Formula & Symmetry & System & Theory & Remark & Result \\
\hline
chain-C6 adsorbed on Ru(0001) & - & chain-C6: a chain of bare carbon atoms & rev-vdW-DF2 & - & minimum bond length from adsorbed-species carbon to surface ruthenium 1.91 angstrom; longest C-C bond length in the adsorbate 1.36 angstrom \\
CoSi$_2$(111) (clean, Si-Co-Si termination) & - & etch step SF6(g) → 3 F (each on 1 Si) + SF3 (near the surface, with no covalent bond to it), where the SF3 is held as a cation (SF6 breaking its S-F bond), 1.10 nm² cell & r2SCAN+rVV10 & not checked against measurements & binding energy of the reactant on the surface before reaction (negative if bound) -0.20 eV; product energy with respect to the separated reactants -4.45 eV \\
W(CO)$_6$ adsorbed on the clean, buckled-dimer Si(100)-p(2×2) surface & - & coverage 0.85 per nm², intact & r2SCAN+rVV10 & this method missed its lab check; at best metastable, as a reacted form is lower in r2SCAN+rVV10 & E$_{ad}$ (negative values indicate attraction to the surface) -0.74 eV \\
N_O in low-density a-InGaZnO$_4$ (5.53 g/cm³) & - & at an O site originally bonded to Ga at 1.87 Å, In at 2.11 Å, In at 2.24 Å, In at 2.42 Å, Fermi level at the conduction band minimum, against ½N2 and ½O2 & HSE06 & a learned potential made the glass; not checked against measurements, and a related check on crystals missed; one site in one model & E$_{form}$, charge state -1 3.84 eV \\
AlMe2Cl adsorbed on α-cristobalite SiO2(101) with 4.9 Si-H per nm² & - & coverage 0.61 per nm², intact & r2SCAN+rVV10 & - & sum of the net atomic Bader charges over the adsorbate 0.03 e; vacuum energy level shift on adsorption 0.42 eV \\
gas-phase dissociation RuMe(CO) → RuMe + CO & - & - & r2SCAN-D4//ωB97X-D3(BJ) & not checked against measurements & 0 K bond dissociation energy 2.45 eV \\
gas-phase EI fragmentation pathway FeOF + e⁻ → FeO + F⁺ + 2e⁻ & - & - & PBE0-D3(BJ)//ωB97X-D3(BJ) & not checked against measurements; a ground state's spin is unsure & thermochemical reaction threshold ΔE(0 K) 22.33 eV \\
tetragonal (P42/nmc) Hf0.5Zr0.5O2 with La on 6.25% of the cation sites and Ta on 6.25% of the cation sites & - & stress-free, one quasi-random Hf14Zr14La2Ta2O64 cell & r2SCAN & not checked against measurements & direction-averaged optical permittivity 4.91 \\
CF$_3$C(O)CC(CF$_3$)O* dissociation into CC(CF$_3$)O* and CF$_3$CO* on Ir(111) & - & - & harmonic transition-state theory on RPBE//rev-vdW-DF2 & - & decadic logarithm of the forward rate coefficient in s⁻¹ at 200 °C 5.1; decadic logarithm of the forward rate coefficient in s⁻¹ at 300 °C 6.4; decadic logarithm of the forward rate coefficient in s⁻¹ at 400 °C 7.3; log10 of the reverse rate constant in s⁻¹ at 300 °C, per site at unit coverages 3.5 \\
2H-molybdenum diselenide & P6$_3$/mmc, hexagonal & Cr-on-Mo substitution & DD-RSH-CAM & this method missed its lab check on levels & zero-phonon line energy E$_{ZPL}$ for capture of a hole by the defect with charge -1 0.79 eV \\
CH$_3$NH$_2$(ad) → CH$_2$NH$_2$(ad) + H(ad) on β-Mo$_2$N(001) (Mo/N-terminated) & - & - & harmonic transition-state theory on r2SCAN+rVV10//rev-vdW-DF2 & the same calculation in rev-vdW-DF2 missed its lab check on barriers; the program warned about an electronic state & log10 of the reverse rate constant in s⁻¹ at 300 °C, per site at unit coverages 3.7 \\
t-Hf$_{0.5}$Zr$_{0.5}$O$_2$ (001) slab in vacuum (P42/nmc, 6 cation layers) & - & indexed on a 3.6 × 3.6 × 5.2 Å cell, Hf and Zr in alternate planes, with 3 H2O taken up on each face per 26 Å² cell & LDA on r2SCAN+rVV10 geometries & the same calculation in r2SCAN+rVV10 missed its lab check; the film left that phase as it relaxed, and what it became depends on the search & E$_{ads}$ per H$_2$O on the clean slab (negative if exothermic) -1.505 eV \\